DFT results

According to DD-r2SCAN, an O-on-P substitution in zinc-blende InP (net spin 0 μB at charge +1 and 1 μB at charge 0) (remark: such values missed their lab check) has a vertical optical emission energy, conduction band to defect, charge +1 before capture of 0.20 eV, a vertical defect-to-conduction-band transition energy, initial charge 0 of 0.44 eV, a vertical emission energy for radiative hole capture at charge state 0 of 1.04 eV and an E_opt (vertical), hole photoionization to the valence band from charge +1 of 1.28 eV. At the HISS level, a Zn-vacancy complex in diamond cubic Si (net spin 1 μB at charge -1 and 2 μB at charge -2, in a metastable form at charge -2) (remark: it has rearranged away from the named sites; the spin is unsure; such values missed their lab check) shows a vertical optical emission energy, conduction band to defect, charge -1 before capture of 0.10 eV, a vertical defect-to-conduction-band transition energy, initial charge -2 of 0.42 eV, a vertical emission energy for radiative hole capture at charge state -2 of 0.99 eV and an E_opt (vertical), hole photoionization to the valence band from charge -1 of 1.32 eV. According to DD-r2SCAN, In on Hf's site next to a vacancy of O in monoclinic HfO2 (P21/c) (on the O site with 3 Hf neighbours at a mean 2.08 Å, net spin 0 μB at charge +1 and 1 μB at charge 0) (remark: one charge is never the lowest (negative U); the host also self-traps holes; such values missed their lab check) has a vertical emission energy for radiative hole capture at charge state 0 of 2.77 eV and an E_opt (vertical), hole photoionization to the valence band from charge +1 of 5.65 eV. According to HSE06, a Pt-on-Hf substitution in ordered Hf0.5Zr0.5O2 (Pc, #7) (net spin 1 μB at charge -5 and 0 μB at charge -6) (remark: it has rearranged away from the named sites; one charge is never the lowest (negative U); an unsure charge correction; such energies were too low in their lab check) has a vertical optical emission energy, conduction band to defect, charge -5 before capture of 0.37 eV and a vertical defect-to-conduction-band transition energy, initial charge -6 of 2.43 eV. At the HISS level, a vacancy on the O sublattice in α-Al2O3 (net spin 1 μB at charge +1 and 0 μB at charge 0) (remark: such values missed their lab check) shows a vertical optical emission energy, conduction band to defect, charge +1 before capture of 2.92 eV, a vertical defect-to-conduction-band transition energy, initial charge 0 of 6.41 eV, a vertical emission energy for radiative hole capture at charge state 0 of 3.03 eV and an E_opt (vertical), hole photoionization to the valence band from charge +1 of 6.53 eV. According to DD-r2SCAN, a Fe-on-Ga substitution in GaInO4Zn (P2/m, #10) (with its cations ordered, net spin 4 μB at charge +1 and 5 μB at charge 0) (remark: such values missed their lab check) has a vertical optical emission energy, conduction band to defect, charge +1 before capture of 2.07 eV and an E_opt (vertical), hole photoionization to the valence band from charge +1 of 2.01 eV. According to r2SCAN, Au at an interstitial site in β-N4Si3 (net spin 0 μB at charge +1 and 1 μB at charge 0) (remark: such energies were too low in their lab check) has a vertical optical emission energy, conduction band to defect, charge +1 before capture of 1.52 eV, a vertical defect-to-conduction-band transition energy, initial charge 0 of 3.36 eV, a vertical emission energy for radiative hole capture at charge state 0 of 1.63 eV and an E_opt (vertical), hole photoionization to the valence band from charge +1 of 3.47 eV. According to HSE06, Mn at an interstitial site in zinc-blende Si0.5Ge0.5 (F-43m, #216) (an ordered alloy, net spin 5 μB at charge +2 and 4 μB at charge +1) (remark: such energies were too low in their lab check) has a vertical optical emission energy, conduction band to defect, charge +2 before capture of 0.63 eV, a vertical defect-to-conduction-band transition energy, initial charge +1 of 0.82 eV, a vertical emission energy for radiative hole capture at charge state +1 of 0.28 eV and an E_opt (vertical), hole photoionization to the valence band from charge +2 of 0.46 eV. At the DD-r2SCAN level, a Mn-on-Zn substitution in zincite (OZn) (net spin 3 μB at charge +2 and 4 μB at charge +1) (remark: such values missed their lab check) shows a vertical optical emission energy, conduction band to defect, charge +2 before capture of 1.65 eV and an E_opt (vertical), hole photoionization to the valence band from charge +2 of 1.69 eV. According to DD-r2SCAN, a Sn-on-Si substitution next to a vacancy on the O sublattice in low quartz (O2Si) (net spin 0 μB at charge +2 and 1 μB at charge +1) (remark: it has rearranged away from the named sites; one charge is never the lowest (negative U); an unsure charge correction; such values missed their lab check) has a vertical optical emission energy, conduction band to defect, charge +2 before capture of 3.68 eV, a vertical defect-to-conduction-band transition energy, initial charge +1 of 9.21 eV, a vertical emission energy for radiative hole capture at charge state +1 of 1.37 eV and an E_opt (vertical), hole photoionization to the valence band from charge +2 of 6.90 eV. At the DD-r2SCAN level, Au on Si's site in 4H-SiC (P63mc) (on the hexagonal site of Si, net spin 1 μB at charge -2 and 0 μB at charge -3) (remark: such values missed their lab check) shows a vertical optical emission energy, conduction band to defect, charge -2 before capture of 0.40 eV, a vertical defect-to-conduction-band transition energy, initial charge -3 of 0.92 eV, a vertical emission energy for radiative hole capture at charge state -3 of 2.58 eV and an E_opt (vertical), hole photoionization to the valence band from charge -2 of 3.10 eV. At the DD-r2SCAN level, an As-on-O substitution in β-Ga2O3 (on the O site with 4 Ga neighbours at a mean 2.01 Å, net spin 0 μB at charge +3 and 1 μB at charge +2, in a metastable form at charge +2) (remark: it has rearranged away from the named sites; one charge is never the lowest (negative U); the host also self-traps holes; such values missed their lab check) shows a vertical emission energy for radiative hole capture at charge state +2 of 2.11 eV.